{"formula": "monoclinic ZrO2", "sg": "P21/c", "case": "Nb on Zr's site next to interstitial F, charge -2, spin 1, about C1 symmetry, nucleus: Zr with 7 O at 2.03 to 2.30 Å, 3.39 Å from the atom with the most spin", "xc": "PBEsol on HSE06 geometries", "remark": "hardly checked against measurements for such a metal; the isotropic part lacks core polarization", "anisotropic component (A∥ − A_iso)/2 of the ⁹¹Zr hyperfine tensor [MHz]": 0.23}
{"formula": "uncovered, distorted (100) face of TaN in its cubic phase", "case": "surface N atom (bonded to 5 Ta, and to Si of the adsorbate; 0.7 Å below the adsorbate-free surface's top heavy atom) beside intact adsorbed SiF4, surface coverage 0.65 nm⁻²", "xc": "RPBE ΔSCF on r²SCAN+rVV10 geometries", "remark": "its lab check passed, but had no case like this; the thin slab distorts; the surface is metastable, as it has a lower form; partly dissociated, with a bond stretched by over 18%; the slab is probably too thin, so it may be 0.4 eV off", "N 1s binding energy (referenced to the Fermi level, calibrated to one measured line) [eV]": 397.40, "N 1s chemical shift referenced to the substrate's own N 1s line [eV]": -1.05}
{"formula": "BHBr2 + H2 → BH2Br + HBr (gas-phase protonolysis)", "xc": "transition-state theory with Eckart tunneling on ωB97M-V//ωB97X-D3(BJ)", "remark": "this method missed its lab check on rates", "log10 of the per-collision reaction probability at 100 °C in the high-pressure limit": -19.8, "log10 of the per-collision reaction probability at 200 °C in the high-pressure limit": -16.3, "log10 of the per-collision reaction probability at 300 °C in the high-pressure limit": -14.0, "log10 of the per-collision reaction probability at 400 °C in the high-pressure limit": -12.4}
{"formula": "Ni3Si", "sg": "Pm-3m, cubic", "case": "substitutional manganese on the nickel site (MnNi)", "xc": "PBEsol on r²SCAN geometries", "remark": "not checked against measurements", "defect formation energy of dissolved Mn, chemical potentials fixed by bulk Mn and bulk Ni [eV]": 0.57}
{"formula": "hydroxylated monoclinic HfO2(-111) with 2.3 terminal and 2.3 bridging OH/nm²", "case": "reaction O-H* + VCl4 → O-VCl3* + HCl (first ligand exchange), surface supercell of 1.31 nm²", "xc": "HSE06-D3(BJ)//r²SCAN+rVV10", "remark": "not checked against measurements; other bonds change too", "energy of the separated products relative to the separated reactants [eV]": -0.91, "E(adsorbed products) − E(separated reactants), before desorption [eV]": -1.50, "ΔE_des of the gaseous product [eV]": 0.59}
{"formula": "am-In2O3", "case": "O atom (bonded to 3 In at 2.06 to 2.12 Å) (the lower in coupling of 2 such), melt-quench model no. 6, without defects", "xc": "LAK on r²SCAN geometries", "remark": "such values missed their lab check; a learned potential made the glass", "¹⁷O quadrupole coupling C_Q (eQV_zz/h) [MHz]": 4.67}
{"formula": "BH3 adsorbed on Rh(211) precovered with 1.7 hfac per nm²", "case": "1.78 nm² cell, hfac: hexafluoroacetylacetonate", "xc": "r²SCAN+rVV10//rev-vdW-DF2", "remark": "the same calculation in rev-vdW-DF2 missed its lab check on clean surfaces; the layer has a lower arrangement that the search missed; the search may have missed a lower arrangement of the layer; the slab's lower magnetic state isn't used", "adsorption energy E_ads (negative = bound) [eV]": -2.98}
{"formula": "amorphous multicomponent oxide with In, Ga and Zn cations in a mole ratio of 3:2:1", "case": "In atom (bonded to 5 O; to 6 O without the defect; 2.86 Å from the defect) at interstitial H (charge -1; as a hydroxyl; nearest metals Zn at 2.4 Å, Ga at 2.4 Å, Ga at 2.5 Å, Ga at 2.7 Å and In at 2.9 Å)", "xc": "HSE06 on r²SCAN geometries", "remark": "such values missed their lab check, which had only other elements; a learned potential made the glass; metals trap two of the electrons, and in HSE06 such forms are almost never as stable as charge +1; includes a lasting rearrangement of the glass", "C_Q (e²qQ/h) of ¹¹⁵In [MHz]": -320}
{"formula": "amorphous InGaZnO4", "case": "metal with a share of the trapped electrons at an O vacancy holding one H (charge -1; with two electrons trapped on metals)", "xc": "LAK ΔSCF on r²SCAN geometries", "remark": "not checked against measurements; a learned potential made the glass; without the cell's charged background, about 0.2 eV higher per unit of positive charge; most sites may ionize in a larger cell; some sites aren't minima in HSE06; some sites include a lasting rearrangement of the glass; most sites are probably less stable than at charge +1", "mean In 3d core-level binding-energy shift over the 8 sites bonded to 5 O (relative to the In mean in the defect-free film) [eV]": -0.43}
{"formula": "transition state 3 of the SiH2(GeH3)-GeH3 + OH⁻ reaction in water (Si–Ge scission pathway, cluster model of SiGe)", "case": "4 further explicit waters, etchant at 1 mol/L, associative path; at this point: H transfer", "xc": "B3LYP-D4/C-PCM", "Si–Ge_LG distance (LG: leaving group) [Å]": 4.153, "magnitude of the imaginary vibrational frequency [cm^-1]": 1316}
{"formula": "gas-phase protolysis TiCpCl3 + HCOOH → Ti(HCOO)Cl3 + CpH", "xc": "r²SCAN-D4//ωB97X-D3(BJ)", "remark": "the same calculation in ωB97M-V missed its lab check on activation energies", "enthalpy of activation at 298 K (singlet pathway, from separated reactants) [kJ/mol]": 91.7}
{"formula": "H2 adsorption complex on clean Ni(111)", "case": "molecular adsorbate, areal density 1.20 nm⁻²", "xc": "rev-vdW-DF2", "remark": "partly dissociated, with a bond stretched by over 18%; at best metastable, as a reacted form is lower in r2SCAN+rVV10", "shortest H(adsorbate)-Ni(surface) bond length [Å]": 1.60}
{"formula": "inward diffusion of F at the Al-terminated NiAl(100) surface", "case": "the most weakly bound atom of an adsorbed layer of 4.5 F atoms/nm² (3 per cell), with the others left on the surface, from its most stable site on the surface to that up to 2.15 Å deep", "xc": "RPBE + harmonic transition-state theory on rescaled rev-vdW-DF2 geometries and vibrations", "remark": "not checked against measurements; metastable, as a structure with another adatom moved lies lower; the saddle leads to a state with another adatom moved", "log10 k (k in s⁻¹) at 200 °C": -36.7, "log10 k (k in s⁻¹) at 300 °C": -28.0, "log10 k (k in s⁻¹) at 400 °C": -22.0}
{"formula": "CH3CH(CH3)NCCH3* on Al/Cu-terminated η2-CuAl(001), Miller indices in the b < c < a setting", "xc": "r²SCAN+rVV10//rev-vdW-DF2", "remark": "the same calculation in rev-vdW-DF2 missed its lab check", "formation energy relative to CH4(g), NH3(g) and H2(g) [eV]": 3.65}
{"formula": "α-cristobalite SiO2(101) with 4.9 single silanols per nm²", "case": "reaction Y-O-H* + Sn(NMe2)4 → Y-O-Sn(NMe2)3* + HNMe2 (next cycle's ligand exchange; following O-H* + YCp3 → O-Y(C5H5)2* + CpH and then O-Y(C5H5)2* + H2O → O-Y(C5H5)(OH)* + CpH and then O-Y(C5H5)(OH)* + H2O → O-Y(OH)2* + CpH; the grafted Y is bonded to three O and one OH of the surface), 1.63 nm² cell", "xc": "HSE06-D3(BJ)//r²SCAN+rVV10", "remark": "not checked against measurements; a surface group had already gained or lost an atom, unlike in the equation; the starting fragment isn't quite the equation's", "pre-reaction adsorption energy (negative = energetically favorable) [eV]": -1.72, "reaction energy with reactants and products at infinite separation [eV]": -1.51, "energy of reaction with all products still adsorbed, relative to the isolated reactants [eV]": -2.49, "energy required to desorb the gaseous product [eV]": 0.98}
{"formula": "zinc-blende GaAs", "sg": "F-43m", "case": "B on Ga's site next to a vacancy of As, net spin 0 μB at charge +1 and 1 μB at charge 0, in a metastable form at charge 0", "xc": "r2SCAN", "total mass-weighted distortion ΔQ (+1/0) [amu^½ Å]": 1.51, "largest single-atom relaxation between charge states +1 and 0 [Å]": 0.17}
{"formula": "Al2SiO5 on GaN(0001)", "case": "Ga atom (bonded to 1 O at 1.91 Å and 3 N at 1.92 to 1.96 Å; bonded to the added O; 1.6 Å into the GaN from the interface at the N face (000-1) of GaN) at an N dangling bond (backed by three Ga) with O in place of the N (charge 0; 1.2 Å into the GaN from the interface at the N face (000-1) of GaN) in a stack", "xc": "r²SCAN ΔSCF on HSE06 geometries", "remark": "atoms' shifts narrowly missed their lab check; one small model of the interface", "Ga 2p chemical shift relative to the same atom in the absence of the defect [eV]": 0.19}
{"formula": "CoCp2 adsorbed on GaN(0001), with NH2 on three in four of the top Ga atoms and NH3 on the rest", "case": "coverage 0.95 per nm², intact", "xc": "ωB97M-V//r²SCAN+rVV10", "remark": "not checked against measurements; the slab has an unscreened polarization field", "adsorption energy (negative if bound) [eV]": -0.56}
{"formula": "gaseous SiHFCl2", "case": "name: dichlorofluorosilane", "xc": "G0W0@ωB97X-D3(BJ)//ωB97X-D3(BJ)", "binding energy of the occupied level numbered 7 from the HOMO, degenerate sets counted once [eV]": 19.5}
{"formula": "Ge-I", "case": "fluorine-vacancy pair (F_i–V_Ge), at the measured lattice, charge 0, spin 1/2, about Cs symmetry, nucleus: Ge with 4 Ge at 2.43 to 2.45 Å, 2.43 Å from the atom with the most spin", "xc": "r²SCAN on HSE06 geometries", "remark": "sensitive to the k-mesh", "integrated spin magnetization in the atom's Voronoi volume [electrons]": 0.051}
{"formula": "amorphous In-Zn oxide (In:Zn = 1:1)", "case": "In atom (bonded to 5 O; 3.98 Å from the defect) at an O vacancy (charge +2; the missing O was bonded to 4 In; nearest metals In at 2.2 Å, In at 2.3 Å, In at 2.4 Å, In at 2.8 Å and Zn at 3.2 Å)", "xc": "r2SCAN", "remark": "not checked against measurements; a learned potential made the glass; without the cell's charged background, about 0.2 eV higher per unit of positive charge; with the core hole its sign may differ", "initial-state ΔBE(In 1s) vs. the In mean in the defect-free film [eV]": 0.55, "In 1s binding energy shift without final-state effects, relative to the same atom in the absence of the defect [eV]": 0.02}
{"formula": "α-Al2O3", "sg": "R-3c", "case": "Ca on Al's site next to Cl on O's site, charge +2, spin 1, about C1 symmetry, nucleus: Al with 6 O at 1.80 to 2.11 Å, 5.9 Å from the atom with the most spin", "xc": "HSE06", "remark": "the isotropic part lacks core polarization", "isotropic hyperfine parameter a for ²⁷Al [MHz]": -13.2, "²⁷Al anisotropic hyperfine constant b (A∥ = a + 2b) [MHz]": 0.35}
{"formula": "Ru", "sg": "P6_3/mmc, hexagonal", "case": "interstitial O paired with Mo substituting for Ru, 96-site cell, 1.92 Å separation, no common host neighbours, O with 3 Ru neighbours", "xc": "r2SCAN", "minimum O-Ru distance [Å]": 1.87}
{"formula": "BP (F-43m) with Se on 6.25% of the P sites (2.7×10²¹ cm⁻³)", "case": "periodic array of neutral dopants, at the undoped r2SCAN lattice, no spin-orbit coupling", "xc": "r2SCAN", "remark": "not checked against measurements", "height of the Fermi level above the conduction band bottom in the undoped crystal with the same free-electron density and a uniform neutralising background [eV]": 0.469}